HfZrTiS2Se4 [Cm, monoclinic] by r2SCAN+D3(BJ) -> V/N 23.3 Å³ per atom
Cd2Pb2AsP2Sb [C2, monoclinic] by DFT-HSE06 -> V/N 29.8 Å³ per atom
ZnSe [Pmmn, orthorhombic] by DFT-PBEsol -> lowest ω_opt(Γ) (< 0 if imaginary) 40.24 1/cm, Tr(κ_L)/3 at 300 K 4.033 W m⁻¹ K⁻¹, average lattice thermal conductivity of the isotopically pure crystal at 300 K 4.103 W m⁻¹ K⁻¹; vs experiment: ZnSe (sphalerite, F-43m): thermal conductivity = 19 W/(m K)
ZnIn4As4S [R3m, rhombohedral] by DFT-r2SCAN -> theoretical density 5.285 g/cm³, ⟨d_NN⟩ 2.553 Å, cell parameter a 4.250 Å, cell length c 51.59 Å, mean distance between the indium site and the 4 closest atoms 2.615 Å
ordered Sn0.125Ge0.125Si0.75 [Pmm2, orthorhombic] by DFT-PBEsol -> lowest ω_opt(Γ) (< 0 if imaginary) 68.24 1/cm
YScCu2Ga2 [P-3m1, trigonal], pressure: 6 GPa by HSEsol -> V/N 16.6 Å³ per atom
Hf2TiN2 [R-3m, rhombohedral], at the lattice parameters of Hf2ZrN2 by DFT-r2SCAN -> N(E) within ~0.2 eV of E_F 0.445 states/eV per atom, direction-averaged Drude plasma frequency 2.557 eV, ħω_p,ab 2.202 eV, intraband plasma frequency ω_p (E ∥ c) 3.149 eV, orientation-averaged ρλ product 26.43 10⁻¹⁶ Ω m², in-plane ρ_0 × λ (⊥ c) 32.29 10⁻¹⁶ Ω m²
ferruccite (NaBF4) by r2SCAN-L (remark: doubtful: it includes the strain energy of another functional's geometry) -> formation energy from the elements -2.98 eV per atom; vs experiment: formation enthalpy = -1844.7 kJ/mol (298 K)